Computed values

formula & case & functional & remark & quadrupole coupling constant C_Q of ¹¹⁵In [MHz] & asymmetry parameter of the nuclear quadrupole interaction \\
\hline
amorphous InGaZnO4 & In atom (bonded to 6 O; 3.39 Å from the defect) at interstitial H (charge -1; as H on metal; nearest metals Ga at 1.7 Å, Zn at 1.8 Å, Ga at 2.9 Å, Zn at 2.9 Å and Ga at 3.2 Å) & r²SCAN & such values missed their lab check, which had only other elements; a learned potential made the glass; usually not the lowest form at this charge & 149 & 0.49 \\